## [Bi(OH)4]− in water, seesaw, singlet
B3LYP-D4/C-PCM with no outer waters results
smallest Bi–O bond length to a hydroxido ligand: 2.168 Å
maximum Bi–O bond length to a hydroxide ligand: 2.313 Å